Calculated properties

| formula | symmetry | case | functional | remark | result |
|---|---|---|---|---|---|
| V2WSi6 | C222, no. 21 | - | r2SCAN | - | incompressibility 204 GPa |
| CuZr2B2 | Cmmm, no. 65 | - | PBEsol | - | mean atomic volume 12.9 Å³/atom |
| CsZnInBr5Cl | P1 | - | r2SCAN | doubtful | hole effective mass (harmonic mean over directions) 1.882 m₀ |
| ZnV2N4 | Fd-3m | - | PBEsol+DMFT | - | largest long-lived d-shell local moment in the paramagnetic state 0.043 μB; largest instantaneous d-shell magnetic moment 1.544 μB |
| NiV | P21/m, no. 11 | +1.6% axial strain in the [010] direction | SevenNet-l3i5 (machine-learned potential) | - | mean atomic volume 11.8 Å³/atom |
| CuHfSrAs2 | I-4m2, no. 119 | - | PBEsol | - | ΔH_f -0.75 eV/atom |
| WTa4 | R-3m, no. 166 | - | LDA | - | density of states within about 0.2 eV of the Fermi energy 1.070 states/eV per atom |
| LiKS | P-6m2, no. 187 | - | PBEsol | without LO-TO splitting | highest phonon wavenumber at q = 0 (without LO–TO splitting) 408 cm⁻¹ |
| SnGaYZn | Pmmm, no. 47 | - | MACE-MPA-0 (machine-learned potential) | without LO-TO splitting | highest phonon wavenumber at q = 0 (without LO–TO splitting) 173 cm⁻¹ |
| MnTiBaP2O | Pmmm, no. 47 | with the lattice vectors of BaTiMnAs2O | HSE06 | doubtful | lowest zone-center optical phonon frequency (negative if imaginary) -36.72 cm⁻¹ |
| GaZnMg | F-43m, no. 216 | - | PET-OMAD-S (machine-learned potential) | - | incompressibility 57 GPa |
| NaInZrSe3 | P21/m | - | PBEsol | without LO-TO splitting | highest phonon wavenumber at q = 0 (without LO–TO splitting) 232 cm⁻¹ |